Task: estimate the DFT (PBEsol) result for Re on Si's site in MoSi2 (I4/mmm) (remark: not checked against measurements).
Answer: formation energy relative to that of Re's most stable site (extreme Mo-rich limit, where a native defect costs no energy) 0.13 eV, formation energy relative to that of Re's most stable site (extreme Si-rich limit, where a native defect costs no energy) 8.76 eV and formation energy relative to that of Re's most stable site (chemical potentials midway between their two extremes) 4.44 eV

Task: estimate the RPBE result for a rhenium dopant on an aluminum site in tetragonal CuAl2 (I4/mcm, tetragonal) (remark: not checked against measurements).
Answer: formation energy relative to that of Re's most stable site (extreme Cu-rich limit, where a native defect costs no energy) 0.18 eV, formation energy relative to that of Re's most stable site (extreme Al-rich limit, where a native defect costs no energy) 1.31 eV and formation energy relative to that of Re's most stable site (chemical potentials midway between their two extremes) 0.75 eV

Task: estimate the DFT (r2SCAN) result for rhenium at an interstitial site in cubic CoSi2 (Fm-3m, cubic) (remark: not checked against measurements).
Answer: formation energy relative to that of Re's most stable site (extreme Co-rich limit, where a native defect costs no energy) 0.08 eV, formation energy relative to that of Re's most stable site (extreme Si-rich limit, where a native defect costs no energy) 0.00 eV and formation energy relative to that of Re's most stable site (chemical potentials midway between their two extremes) 0.00 eV